## gaseous TaMe2, name: dimethyltantalum
B2GP-PLYP-D3(BJ)//ωB97X-D3(BJ) results
remark: not checked against measurements; spin-contaminated
vertical ionization energy: 6.67 eV
adiabatic ionization energy: 6.52 eV
vertical electron affinity: 0.31 eV

## bare (0001)-oriented ruthenium surface, Ga atom (in ClGa; bonded to Cl, and to 3 Ru of the surface) of reacted GaCl3 (split into ClGa (on Ru) and 2 × Cl (on Ru)), areal coverage of 0.99 per square nanometer
r2SCAN on r2SCAN+rVV10 geometries results
remark: other products may be lower
Bader charge of Ga (ground state): 0.71 e
Bader charge of Ga (with the core hole, counting its charge): 0.61 e
adsorbate's gain of Bader electrons with the core hole (which overstates the charge transfer): 1.07

## substitutional nitrogen impurity (N_O) in an amorphous oxide of In and Ga in the atomic ratio 2:1, site mean, E_F set to the CBM, μ values = ½E(N2) and ½E(O2)
DFT-r2SCAN results
remark: a learned potential made the glass; not checked against measurements, and a related check on crystals missed
formation energy (charge +1): 5.15 eV
formation energy (charge -1): 4.34 eV

## bare, unpassivated (100) TiN, surface Ti atom (bonded to 5 N, and to N of the adsorbate; level with the adsorbate-free surface's top heavy atom; one of 3 alike) beside intact adsorbed HfCp(NMe2)3, areal coverage of 0.86 per square nanometer
r2SCAN ΔSCF on r2SCAN+rVV10 geometries results
remark: its lab check passed, but had no case like this
core-level Ti 2p3/2 binding-energy shift (relative to the substrate's own line): 0.18 eV
initial-state part of the Ti 2p3/2 shift (relative to the substrate's own line): 0.26 eV
final-state (screening) part of the Ti 2p3/2 shift (relative to the substrate's own line): -0.08 eV

## Au4/W(110), lowest-energy flat-lying configuration
r2SCAN+rVV10 results
shortest Au-Au distance within the cluster: 3.04 Å
shortest distance to a surface W atom: 2.69 Å
net Bader charge on the cluster: -2.02 e
net Hirshfeld spin moment on the cluster: 0.0 μB
adhesion energy against the free cluster frozen in this shape (positive if bound): 13.11 eV

## the second intermediate in the aqueous cleavage of the Si-Si bond of Si(OH)F2-SiH3 (a cluster model of silicon) by F⁻, 3 further explicit waters, etchant at 1 mol/L, associative path; at this point: with the bond broken and a new group on the center
B3LYP-D4/C-PCM results
Si-Si distance (bond to the leaving group): 4.183 Å

## the gas-phase dissociative ionization e⁻ + HI → I + H⁺ + 2 e⁻
r2SCAN-D4//ωB97X-D3(BJ) results
remark: not checked against measurements
thermochemical threshold energy at 0 K: 16.58 eV

## the reaction C2H2* → 2 CH* on Si-terminated TiSi(210) (axes b < c < a)
rev-vdW-DF2 results
remark: this method missed its lab check
activation barrier from the adsorbed reactant: 1.34 eV
energy of the transition state relative to the gas-phase reactant: -1.24 eV

## one CO2 molecule on free-standing monolayer h-BN with a four-atom hole (one N and its three neighbours) whose 6 rim atoms are replaced by O
transition-state theory on HSE06-D3(BJ) on r2SCAN+rVV10 geometries results
remark: not checked against measurements; rough, by a factor of ten or more; no tunnelling
log10 of the rate of crossing the barrier through the sheet in s⁻¹ (per opening, from the gas at 1 bar, 25 °C): -3.8
log10 of the rate of crossing the barrier through the sheet in s⁻¹ (per opening, from the gas at 1 bar, 400 °C): 1.3

## the gas-phase dissociation SiF4(thf)⁻ (in loosely held pieces) → SiF3(thf) + F⁻, thf: tetrahydrofuran
ωB97M-V//ωB97X-D3(BJ) results
remark: not checked against measurements; the ion is at best metastable; a dipole-bound anion wouldn't show in this basis
dissociation energy at 0 K: 3.27 eV

## gaseous SnClI2⁺, singlet, cation of: chlorodiiodotin
ωB97X-D3(BJ) results
harmonic wavenumber (mode 1 of 6 in ascending order): 55 cm-1
harmonic wavenumber (mode 2 of 6 in ascending order): 84 cm-1
harmonic wavenumber (mode 3 of 6 in ascending order): 90 cm-1
harmonic wavenumber (mode 4 of 6 in ascending order): 211 cm-1
harmonic wavenumber (mode 5 of 6 in ascending order): 298 cm-1
harmonic wavenumber (mode 6 of 6 in ascending order): 444 cm-1

## gas-phase dissociation AlF3(OMe2)⁻ (in loosely held pieces) → AlF2(OMe2)⁻ (as loosely held pieces) + F
ωB97M-V//ωB97X-D3(BJ) results
remark: not checked against measurements; the ion is at best metastable; a dipole-bound anion wouldn't show in this basis
dissociation energy at 0 K: 5.39 eV

## Mg-Zr co-doped wurtzite AlN with 8.33% Mg and 8.33% Zr on the cation sites, (0001) film, biaxial strain ε = -3%, one Al40Mg4Zr4N48 quasirandom cell, no domain walls
r2SCAN+rVV10 results
clamped-ion piezoelectric constant e33: -0.62 C/m²
internal-strain part of the piezoelectric constant e33: 1.91 C/m²
clamped-ion elastic constant C33: 486 GPa

## amorphous In-Ga-Zn-O (In:Ga:Zn = 1:1:4), O atom (of those within 4 Å) whose 1s level changes most at an O vacancy (charge +2)
r2SCAN ΔSCF results
remark: not checked against measurements; a learned potential made the glass; some sites include a lasting rearrangement of the glass
scatter (1σ) of the core-level O 1s binding-energy shift (over 16 sites): 0.45 eV

## vacuum-separated HfO2 (100) slab containing 4 cation planes and constructed from the tetragonal structure (space group P42/nmc), pristine surface, indexed using lattice parameters 3.6, 3.6 and 5.2 Å
HSE06 on r2SCAN+rVV10 geometries results
remark: not checked against measurements; the film left that phase as it relaxed, and what it became depends on the search
excess energy per surface area (mean of both faces, relative to the crystal): 1.113 J/m²
energy relative to the bulk monoclinic (P21/c) phase: 793.4 meV per cation
magnitude of the difference between its faces' vacuum levels: 0.00 eV

## β-Si3N4(0001) with NH2 and NH coverages of 6.0 and 6.0 nm⁻², etch step (*N)2(*NH)Si(OCH3) + HF(g) → (*N)2SiF(OCH3)···*NH2 (HF adding across the Si-N back bond (to *NH)), simulation cell of 1.50 nm²
transition-state theory on HSE06-D3(BJ)//r2SCAN+rVV10 with a CCSD(T) cluster correction results
remark: r2SCAN+rVV10 missed its lab check on barriers
log10 of the rate of crossing the barrier in s⁻¹ (from the gas at 1 Torr, per free site, 250 °C): -7.0
log10 of the rate of crossing the barrier in s⁻¹ (from the gas at 1 Torr, per free site, 600 °C): -3.3
log10 of the rate constant of crossing the barrier in s⁻¹ (from the adsorbed state, 25 °C): -15.3
log10 of the rate constant of crossing the barrier in s⁻¹ (from the adsorbed state, 250 °C): -3.4
log10 of the rate constant of crossing the barrier in s⁻¹ (from the adsorbed state, 600 °C): 2.9

## antipolar orthorhombic Hf0.5Zr0.5O2 (Pbca) with 3.12% of the cations replaced by Ta and 1.56% of the anions by N, stress-free, Zr16Hf15TaO63N SQS supercell, one configuration
r2SCAN+rVV10 results
mean Bader charge of Ta: 2.96 e
mean Bader charge of Hf: 2.73 e
mean Bader charge of Zr: 2.69 e
mean Bader charge of N: -1.63 e
mean Bader charge of O: -1.35 e

## H3PO4-assisted Si-O hydrolysis step in aqueous etching of SiO2 (modeled by the Si(OH)2F-OSi(OH)3 cluster), 3 additional explicit H₂O, etchant at 1 mol L⁻¹, alternative pathway (associative) rather than the lowest found
ωB97M-V/SMD//B3LYP-D4 results
remark: this method missed its lab check
Gibbs energy barrier at 25 °C (largest rise from the reactants or any minimum reached first): 62.7 kJ/mol

## surface-bound SiH on the (321) facet of molybdenum, in-plane cell area 1.11 nm²
rev-vdW-DF2 results
remark: at best metastable in rev-vdW-DF2
work function (16.2 per nm²): 4.38 eV
mean Bader charge per adsorbate (16.2 per nm²): -0.11 e

## amorphous Al2O3 with 7.2 F atoms/nm², Al atom (bonded to 2 C, and to F of the surface) of intact adsorbed AlMe3, areal coverage of 0.90 per square nanometer
r2SCAN ΔSCF on r2SCAN+rVV10 geometries results
remark: its lab check passed, but had no case like this; one small patch, and a learned potential made the glass; the surface is metastable, as it has a lower form; partly dissociated, with a bond stretched by over 18%; at best metastable, as a reacted form is lower; a bond of the surface opens
core-level Al 2p3/2 binding-energy shift (relative to the substrate's own line): -0.53 eV
initial-state part of the Al 2p3/2 shift (relative to the substrate's own line): -0.70 eV
final-state (screening) part of the Al 2p3/2 shift (relative to the substrate's own line): 0.17 eV

## BCl3 on defective single-layer MoS2 (unsupported), with 1 in 16 S sites of the top S layer vacant, adsorbed as the whole molecule, 0.72 per square nanometre
rev-vdW-DF2//r2SCAN+rVV10 results
remark: not checked against measurements
adsorption energy (negative if bound): -0.38 eV

## unsupported (100) nanosheet comprising 6 cationic layers of orthorhombic Pbcn-Hf0.5Zr0.5O2, Miller indices referred to a 4.9 × 5.7 × 5.2 Å cell, alternating Hf and Zr planes, under +3% biaxial strain, clean surfaces
HSE06 on r2SCAN+rVV10 geometries results
remark: not checked against measurements
surface energy (mean of both faces, relative to the equally strained crystal): 1.60 J/m²
energy relative to the bulk monoclinic (P21/c) phase without strain: 635.3 meV per cation
energy of the equally strained crystal that it was cut from relative to the bulk monoclinic (P21/c) phase without strain: 110.4 meV per cation
magnitude of the difference between its faces' vacuum levels: 0.00 eV

## Ga_Ni defect at a site 2.0 Å under the (111) surface of ferromagnetically ordered Ni
rev-vdW-DF2 results
remark: this method missed its lab check on pure metals
substitution energy (Ga taken from gaseous GaH3 minus 3/2 H2, Ni returned to ferromagnetic solid Ni): -2.52 eV
segregation energy (from the like site 4.0 Å deep, negative if this site is favored): -0.06 eV

## bare Cu(111), reaction Hf(NMe2)4 → Hf(NMe2)3* + NMe2* (Hf(NMe2)4 = tetrakis(dimethylamido)hafnium) at a full inhibitor layer of diethyl sulfide (bound by Et2S → C4H9S* + ½ H2; 2.7 per nm²), less one molecule per cell,, 1.48 nm² cell
r2SCAN+rVV10 results
remark: an unconfirmed saddle; the inhibitors move aside, over an unknown barrier
Bader charge of the reacting Hf atom at the transition state: 2.27 e
Bader charge of the reacting N atom at the transition state: -1.14 e

## Cl on the Ru site at the Σ3 (112)[1-10] symmetric tilt grain boundary of CsCl-type RuAl, solute coverage 2.29 atoms/nm²
r2SCAN + Landauer transport results
remark: this method missed its lab check on pure metals' clean boundaries; may not be converged
specific resistance added to the clean boundary's: 0.79 fΩ m²
specific resistance: 1.44 fΩ m²
mean electron reflection probability: 66.4 %
Landauer conductance per area: 0.4595 ×10¹⁵ S/m²

## NiAs-type RhTe
DFT-HSE06 results
remark: not checked against measurements
product ρλ of resistivity and mean free path (constant mean free path, along a): 14.8 ×10⁻¹⁶ Ω m²
product ρλ of resistivity and mean free path (constant mean free path, along c): 7.61 ×10⁻¹⁶ Ω m²
product ρλ of resistivity and mean free path (constant mean free path, averaged over directions): 11.3 ×10⁻¹⁶ Ω m²

## polar orthorhombic (Pca21) Hf0.5Zr0.5O2 with Ti on 6.25% of the cation sites, (111) film at +2% biaxial strain, one quasi-random Hf15Zr15Ti2O64 cell, uniform polarization reversal with oxygen crossing the cation planes, through Pbcm
r2SCAN+rVV10 results
volume per cation site (at the transition state): 33.39 Å³
computed band gap (at the transition state): 3.43 eV

## a-InGaZnO4 (cooling rate 3 K/ps), In atom (neighbours O at 2.10, 2.10, 2.21 and 2.21 Å; H at 1.85 Å; nearest metal Ga at 3.18 Å; 1.85 Å from the defect) at an O vacancy holding one H (charge +1; as H on metal; the missing O was bonded to 3 Ga; nearest metals Ga at 1.6 Å, Ga at 2.1 Å, Ga at 2.7 Å, Ga at 2.8 Å and In at 3.3 Å)
LAK ΔSCF on r2SCAN geometries results
remark: not checked against measurements; a learned potential made the glass; includes a lasting rearrangement of the glass; without the cell's charged background, about 0.2 eV higher per unit of positive charge
core-level In 3d binding-energy shift (relative to its element's mean in the defect-free film): -0.16 eV

## elementary step CO* -> C* + O* on the Ir(111) surface
RPBE//rev-vdW-DF2 results
activation barrier from the adsorbed reactant: 3.49 eV
energy of the transition state relative to the gas-phase reactant: 1.69 eV

## zinc blende AlN with Zn on 4.17% of the cation sites and Zr on 4.17% of the cation sites, stress-free, one quasi-random Al44Zn2Zr2N48 cell
HSE06 on r2SCAN+rVV10 geometries results
remark: this method missed its lab check
computed band gap (counting any defect levels): 3.18 eV

## orthorhombic ScGe (space group Cmcm, No. 63)
LAK results
remark: not checked against measurements
product ρλ of resistivity and mean free path (constant mean free path, along a): 50.9 ×10⁻¹⁶ Ω m²
product ρλ of resistivity and mean free path (constant mean free path, along b): 28.9 ×10⁻¹⁶ Ω m²
product ρλ of resistivity and mean free path (constant mean free path, along c): 7.38 ×10⁻¹⁶ Ω m²
product ρλ of resistivity and mean free path (constant mean free path, averaged over directions): 15.8 ×10⁻¹⁶ Ω m²

## β-Ga2O3 (space group C2/m, No. 12), vacancy on the O sublattice, charge +1, spin 1/2, on the O site with 3 Ga at a mean 1.91 Å, about Cs symmetry, nucleus: Ga with 3 O at 1.84 to 1.87 Å, with the most spin
PBEsol on HSE06 geometries results
remark: this charge is never the stable one; the isotropic part lacks core polarization
isotropic ⁶⁹Ga hyperfine coupling a: 1800 MHz
axial ⁶⁹Ga hyperfine coupling b (A∥ = a + 2b): 58.3 MHz